Relaxed structures from a DFT study of interstitial O near the interface of amorphous HfO2 on amorphous InGaZn4O7

They can include metastable forms and reference structures, such as a clean host or a free molecule. Learned potentials proposed many of the starting structures, and made any amorphous part.

A periodic cell (Ga22Hf80In22O315Zn88, charge +1, net moment 1 μB), relaxed in HSE06:
527
Lattice="11 11 0 -11 11 0 0 0 26.5684" pbc="T T T"
O -6.597 8.648 0.145
O 4.35 8.588 0.201
O -0.035 7.096 0.532
O -0.049 18.117 0.549
O 2.933 6.457 0.669
O 2.963 17.508 0.658
O -4.169 8.928 0.84
O -1.265 9.476 0.848
In 1.466 2.465 0.862
In 1.443 13.519 0.874
O -1.285 20.482 0.871
O 6.731 8.897 0.959
Zn 0.181 10.774 1.043
Zn -3.612 7.054 1.058
Zn -3.644 18.057 1.124
Zn 0.169 21.765 1.06
O -4.812 5.524 1.285
O -4.834 16.52 1.327
Zn -8.13 8.381 1.445
Zn -5.07 12.775 1.426
Zn 5.929 12.752 1.4
O 1.25 4.43 1.461
Zn 2.829 8.335 1.506
O 1.856 9.946 1.536
O -9.12 9.978 1.495
In -2.994 10.483 1.547
O -5.811 10.956 1.495
O 5.151 10.962 1.521
O 1.32 15.488 1.481
In 7.963 10.437 1.575
Zn 4.437 17.007 1.946
Zn 4.422 6.011 1.985
O -0.135 12.565 2.016
O -0.125 1.534 2.053
Zn -0.808 7.892 2.174
Zn -7.649 11.06 2.175
Zn 3.315 11.055 2.187
Zn -0.817 18.896 2.193
O -3.166 12.397 2.285
O 7.812 12.375 2.265
Zn -5.422 9.111 2.424
O 5.332 14.235 2.447
Zn 5.516 9.108 2.545
O -8.362 12.854 2.479
O 2.614 12.854 2.486
O -5.592 14.2 2.589
O -2.133 4.066 2.69
Zn -4.112 4.323 2.686
O -2.551 7.201 2.75
O -2.103 15.097 2.695
Zn -4.084 15.346 2.715
Ga -1.705 2.31 2.759
Ga -1.695 13.338 2.773
O -2.553 18.216 2.791
O -6.733 7.801 2.852
O 4.209 7.773 2.912
Zn 1.476 5.136 3.205
Zn 1.496 16.172 3.235
O -3.939 9.916 3.535
O 3.453 5.385 3.617
O 7.047 9.922 3.583
O 3.484 16.422 3.613
Zn 0.993 1.822 3.731
O 0.119 6.477 3.653
Zn 0.99 12.84 3.736
In -7.252 14.189 3.742
In 3.747 14.206 3.715
O 0.126 17.49 3.671
O -0.743 9.143 3.91
O -0.725 20.151 3.922
O -7.01 10.572 4.02
O 3.991 10.558 4.029
In -1.963 5.662 4.108
In -1.95 16.679 4.135
O 1.73 3.506 4.439
Zn -2.782 8.625 4.386
Zn 8.228 8.649 4.436
Zn -5.203 11.182 4.388
Zn 5.791 11.209 4.394
O 1.746 14.526 4.442
O -1.054 1.852 4.506
O -1.025 12.859 4.503
O -3.936 4.864 4.594
Ga 3.603 7.005 4.638
O 2.179 8.329 4.602
O -3.904 15.863 4.63
Ga 3.669 18.069 4.56
O 2.21 19.334 4.589
Zn -0.853 10.915 4.728
Zn 10.145 10.92 4.734
Ga 0.394 7.923 4.774
Ga 0.42 18.933 4.783
O -5.971 13.058 5.04
O 5.045 13.081 5.001
O -9.72 11.288 5.108
O 1.277 11.285 5.102
Ga -8.255 10.02 5.181
Ga 2.733 10.007 5.179
Zn -4.628 14.351 5.503
Zn 6.387 14.361 5.522
O -2.716 7.16 5.647
O -5.936 7.388 5.701
O 5.048 7.371 5.717
O -2.716 18.172 5.677
Zn 1.051 4.667 5.91
O -0.956 4.941 5.85
Zn 1.051 15.667 5.931
O -0.952 15.942 5.868
Zn -1.423 3.041 6.098
Zn -4.474 6.132 6.078
O -2.086 10.412 6.124
O 8.9 10.403 6.122
Zn -1.425 14.044 6.106
Zn -4.472 17.133 6.091
O 2.394 6.074 6.261
O 2.357 17.065 6.315
O -4.971 10.84 6.377
O 6.012 10.852 6.384
O 0.08 7.91 6.577
O 0.082 18.925 6.579
Ga 1.196 1.336 6.66
Ga 1.195 12.331 6.656
O -3.22 13.413 6.743
O 7.776 13.415 6.743
Zn -5.633 8.979 6.766
Zn 5.362 8.976 6.758
Zn -6.316 12.294 6.77
Zn 4.68 12.322 6.75
O 0.471 2.981 6.929
O -7.687 9.504 6.891
O 3.296 9.484 6.892
Ga -3.302 11.503 6.949
Ga 7.689 11.502 6.948
O 0.47 13.973 6.932
O -5.635 15.504 6.897
O 5.366 15.508 6.898
In -1.538 6.553 7.316
In -1.533 17.557 7.329
Zn -0.807 9.553 7.371
O -8.137 12.123 7.41
O 2.868 12.117 7.394
Zn -0.809 20.557 7.372
Zn 3.716 5.294 7.501
Zn 3.708 16.291 7.497
Zn 1.997 7.656 7.554
Zn 1.981 18.629 7.575
O 0.122 0.285 7.723
O 0.133 11.276 7.724
O -3.366 5.528 7.989
O -3.364 16.524 7.999
O -4.651 8.343 8.37
O 6.347 8.345 8.367
In -4.415 14.661 8.43
In 6.579 14.667 8.442
Ga -8.329 10.45 8.477
Ga 2.67 10.453 8.474
O -5.75 13.02 8.502
O 5.246 13.025 8.495
Zn 0.646 3.884 8.725
O -0.324 5.565 8.734
Zn 0.651 14.886 8.728
O -0.317 16.57 8.741
O -1.605 8.381 8.751
O 1.469 9.079 8.847
O -3.294 11.26 8.757
O 7.702 11.259 8.756
O -1.603 19.385 8.757
O 1.47 20.077 8.846
O 2.614 4.147 8.899
O 3.493 6.891 8.857
O 2.617 15.142 8.913
O 3.505 17.891 8.869
Zn -7.67 13.353 9.209
Zn 3.332 13.351 9.213
Ga 0.256 0.918 9.455
Zn -6.362 8.354 9.48
Zn 4.636 8.352 9.472
Ga 0.258 11.917 9.453
In -4.252 6.466 9.614
O -6.801 10.249 9.605
O 4.198 10.248 9.601
Zn -5.252 11.534 9.619
Zn 5.747 11.532 9.605
In -4.255 17.461 9.616
O -0.297 2.588 9.823
In -3.288 9.345 9.805
In 7.708 9.343 9.805
O -8.944 11.768 9.834
O 2.06 11.773 9.828
O -0.301 13.587 9.817
O -5.648 15.905 10.031
O 5.363 15.903 10.036
In -0.062 8.934 10.288
In -0.062 19.939 10.292
O -0.869 10.867 10.391
O 10.126 10.87 10.394
Zn -2.743 12.362 10.436
Zn 8.255 12.356 10.441
O -3.632 14.131 10.406
O 7.37 14.126 10.41
In 3.304 5.51 10.454
Ga -0.724 5.922 10.465
In 3.314 16.51 10.461
Ga -0.726 16.927 10.469
O -2.57 6.121 10.883
O -4.931 7.991 10.866
O 6.061 7.986 10.863
O -2.571 17.126 10.887
O -6.925 13.095 11.043
O 4.079 13.093 11.048
O 0.516 7.126 11.078
O -4.088 10.984 11.094
O 6.904 10.985 11.092
O 0.513 18.132 11.084
Zn -5.431 14.357 11.363
Zn 5.573 14.353 11.372
O -2.065 8.866 11.489
In -7.668 10.989 11.535
In 3.337 10.987 11.535
O -2.072 19.87 11.493
Zn -2.576 4.274 11.643
Zn -2.579 15.278 11.642
O -0.579 4.562 11.721
O -0.58 15.563 11.72
Zn -0.234 2.634 11.779
Zn -0.235 13.636 11.773
O -9.4 9.82 11.941
O 1.605 9.818 11.94
O 2.299 4.608 12.076
O 3.706 6.918 12.069
O 2.302 15.615 12.082
O 3.708 17.927 12.068
Zn 2.052 7.966 12.176
Zn -1.577 10.622 12.237
Zn 9.419 10.622 12.242
Zn 2.053 18.968 12.174
O -1.918 12.607 12.292
O 9.079 12.605 12.298
Zn -8.249 13.682 12.407
Zn 2.747 13.683 12.399
Zn -2.7 7.39 12.552
Ga -5.835 7.959 12.569
Ga 5.163 7.954 12.568
O -6.289 9.747 12.59
O 4.711 9.74 12.587
Zn -2.707 18.394 12.556
Zn -4.63 10.793 12.941
Zn 6.367 10.791 12.942
O 1.022 1.849 12.984
O 1.022 12.847 12.973
Zn 0.539 5.47 13.085
Zn 0.549 16.47 13.079
O -5.856 15.021 13.166
O 5.142 15.023 13.171
O -4.464 7.043 13.429
O 6.531 7.039 13.432
O 3.721 11.943 13.46
O -7.276 11.954 13.455
O -2.823 4.111 13.569
Zn 3.484 5.13 13.605
O -2.824 15.114 13.567
Zn 3.479 16.119 13.627
Zn -9.956 10.877 13.697
Zn 1.048 10.872 13.693
O 1.386 7.137 13.787
O -4.456 12.626 13.78
O 6.536 12.625 13.783
O 1.384 18.143 13.788
O -1.451 6.667 13.894
O -0.801 9.986 13.879
Ga -2.73 13.285 13.857
Ga 8.264 13.281 13.864
O -1.456 17.679 13.896
O -0.802 20.988 13.885
Zn -4.513 5.097 13.98
Zn -4.516 16.093 13.991
Zn -0.26 8.136 14.34
O -3.839 9.605 14.29
O 7.161 9.603 14.29
Zn -0.26 19.14 14.343
O 2.956 3.214 14.419
O 2.949 14.209 14.404
Zn -6.932 10.276 14.611
Zn 4.066 10.269 14.612
O -0.075 15.287 14.644
O -0.076 4.283 14.654
O -6.496 8.223 14.737
O 4.503 8.222 14.74
Hf -6.189 13.247 14.671
Hf 4.801 13.242 14.677
O -8.824 9.746 14.906
O 2.174 9.734 14.907
Hf 1.132 2.706 14.988
Hf 1.126 13.704 14.978
O -1.699 12.548 15.184
O 9.291 12.538 15.191
Hf -1.727 5.273 15.367
O 3.112 5.773 15.419
Hf 2.567 7.727 15.439
Hf -2.263 10.346 15.37
Hf 8.732 10.345 15.376
Hf -1.721 16.28 15.362
O 3.091 16.775 15.437
Hf 2.567 18.735 15.432
Hf -4.503 7.861 15.527
Hf 6.492 7.862 15.535
O -3.738 5.909 15.618
O -10.033 11.877 15.608
O 0.973 11.872 15.595
O -3.735 16.916 15.623
O -6.231 11.709 16.019
O 4.762 11.705 16.027
O -5.881 14.787 16.025
O 5.092 14.784 16.03
O -2.53 8.363 16.107
O -2.541 19.371 16.128
O -2.811 3.775 16.247
O 0.633 7.954 16.172
O -2.805 14.787 16.245
O 0.634 18.976 16.176
O -3.468 11.483 16.545
O 7.521 11.475 16.549
O -0.757 10.019 16.617
O -0.764 21.025 16.63
O 1.818 3.33 16.82
O 1.812 14.329 16.807
Hf -9.706 10.298 16.873
Hf 1.3 10.3 16.87
O -5.63 6.584 17.012
O 5.379 6.584 17.028
O -5.13 9.117 17.011
O 5.856 9.114 17.015
Hf 3.394 4.627 17.078
Hf 3.37 15.641 17.109
O -1.181 17.056 17.146
O -1.193 6.047 17.161
O -8.111 8.788 17.203
O 2.886 8.785 17.209
Hf -2.275 13.087 17.222
Hf 8.717 13.072 17.234
Hf -4.426 4.719 17.364
Hf -4.406 15.737 17.379
Hf -0.923 8.067 17.459
Hf -0.927 19.07 17.468
Hf -5.153 11.082 17.66
Hf 5.84 11.075 17.665
O -0.768 3.511 18.067
O -9.076 11.72 18.09
O 1.93 11.725 18.079
O -0.76 14.531 18.066
Hf -6.537 7.941 18.185
Hf 4.453 7.934 18.205
O -0.859 1.05 18.319
O 2.965 6.214 18.265
O -0.854 12.057 18.296
O -3.759 13.877 18.333
O 7.245 13.879 18.345
O 2.966 17.233 18.307
Hf 0.902 2.326 18.528
Hf 0.897 13.328 18.515
O -6.127 15.261 18.482
O 4.863 15.259 18.483
O -3.359 5.808 18.74
O 0.29 9.435 18.658
O 0.285 20.434 18.673
O -3.321 16.822 18.757
O -2.279 8.697 18.901
O -2.259 19.687 18.943
O -6.269 9.894 18.966
O 4.737 9.884 18.977
O -3.503 11.303 19.003
O 7.504 11.305 19.007
O 2.313 3.794 19.238
Hf -1.508 5.075 19.177
O -5.915 12.501 19.211
O 5.09 12.492 19.219
O 2.307 14.81 19.212
Hf -1.453 16.109 19.194
O 0.365 6.927 19.378
O 0.318 17.898 19.369
Hf -1.631 10.62 19.561
Hf 9.365 10.621 19.579
O -5.374 7.447 19.832
O 5.654 7.433 19.832
Hf 1.887 5.702 20.04
Hf -6.815 14.238 20.081
Hf 4.166 14.235 20.077
Hf 1.861 16.696 20.076
Hf -3.35 7.716 20.277
Hf 7.663 7.689 20.306
Hf -3.797 12.99 20.302
Hf 7.182 12.974 20.325
O -2.391 3.646 20.424
Hf 1.068 8.759 20.356
O -2.357 14.644 20.386
Hf 1.042 19.767 20.381
O 0.611 2.009 20.544
O 2.824 7.614 20.512
O 2.393 10.316 20.537
Hf -6.659 10.985 20.547
O 0.624 13.016 20.531
O -8.619 10.307 20.551
Hf 4.349 10.973 20.555
O 2.763 18.597 20.597
O -0.072 4.678 20.704
O -0.051 15.685 20.733
O -1.983 6.442 20.84
O -2.019 12.127 20.845
O 8.968 12.121 20.875
O -1.997 17.413 20.924
O 3.619 5.066 21.125
O -0.118 10.348 21.059
O -5.103 14.413 21.11
O 5.883 14.432 21.085
O -0.136 21.359 21.103
O -7.692 12.666 21.174
O 3.319 12.669 21.182
O 3.572 16.011 21.165
O -2.639 9.523 21.288
O 8.331 9.527 21.323
O -4.845 11.523 21.418
O 6.158 11.494 21.421
Hf -1.012 2.726 21.586
Hf 4.688 7.418 21.644
Hf -1.006 13.739 21.58
Hf -6.328 7.441 21.659
Hf -9.431 11.693 21.826
Hf 1.573 11.696 21.806
O -6.301 9.477 21.906
O 4.7 9.453 21.909
O -4.296 8.011 22.143
O -0.085 8.012 22.082
O -0.065 19.022 22.098
O 1.431 6.021 22.243
O 6.701 7.962 22.17
Hf -0.722 5.902 22.335
O 1.415 16.987 22.313
Hf -0.743 16.896 22.439
O -5.303 5.925 22.65
O 5.655 5.869 22.672
Hf 6.587 10.039 22.733
Hf -4.409 10.069 22.718
O -3.118 13.546 22.672
O 7.782 13.507 22.696
Hf -1.138 9.882 22.839
Hf 9.794 9.911 22.879
Hf 6.586 15.12 22.895
O -0.128 1.259 22.987
O 1.885 3.466 23.017
O 1.676 9.726 22.984
O -9.301 9.77 23.019
O -0.132 12.18 22.951
Hf -4.41 15.088 22.95
Hf 3.169 4.877 23.122
O 1.835 14.362 23.105
Hf 3.053 15.797 23.149
O -0.693 3.952 23.205
O -0.674 14.956 23.2
O -2.708 5.592 23.273
O 3.524 7.216 23.328
O -2.743 16.519 23.393
O 3.533 18.27 23.351
Hf 1.492 7.727 23.478
O -2.717 10.931 23.54
Hf 1.506 18.758 23.482
O 8.225 10.965 23.609
O -6.323 14.514 23.646
O 4.697 14.522 23.651
O 2.368 12.021 23.759
O -8.659 12.091 23.777
O -2.241 19.343 23.837
O -2.243 8.365 23.86
Hf -3.917 7.101 24.071
Hf -3.919 18.074 24.119
O -5.257 11.608 24.222
O 5.706 11.572 24.156
Hf 0.732 2.623 24.394
O -0.072 6.713 24.455
O 5.954 8.844 24.506
O -4.992 8.888 24.484
Hf 0.591 13.478 24.49
O -0.056 17.735 24.48
O -0.17 9.611 24.697
Hf -3.226 12.532 24.66
Hf 7.445 12.552 24.742
O -0.204 20.654 24.709
Hf -6.912 12.92 24.842
Hf 4.045 12.901 24.802
O -3.644 3.73 24.898
Zn -1.83 4.548 24.852
O 2.447 5.7 24.874
Zn -1.819 15.141 24.887
O 2.483 16.698 24.896
Hf 1.857 10.443 24.967
Hf -9.16 10.482 24.991
O -3.779 14.609 24.957
O -1.45 1.935 25.075
O -1.432 13.115 25.095
O 5.566 6.113 25.27
O -5.405 6.154 25.253
O 2.188 8.439 25.261
O 2.161 19.457 25.284
Hf -7.091 7.208 25.471
Hf 3.885 7.173 25.492
O 2.441 2.94 25.649
Hf -1.16 8.087 25.634
O -0.059 4.1 25.694
O 3.676 11.032 25.723
O -7.327 11.051 25.717
O 2.523 13.86 25.71
Hf -1.164 19.104 25.65
O -2.74 6.814 25.849
O 0.057 15.084 25.751
O -2.809 17.973 25.91
O 0.809 0.912 26.044
Hf -5.434 10.202 26.043
O 0.832 11.879 26.029
Hf 5.51 10.111 26.101
O 5.516 13.441 26.133
Zn 6.032 15.421 26.207
O -1.968 2.145 26.257
O 7.263 11.185 26.26
O -3.694 11.375 26.296
Zn -5.072 15.399 26.26
Hf 1.095 5.609 26.416
O -5.83 13.582 26.356
Hf 1.116 16.656 26.424
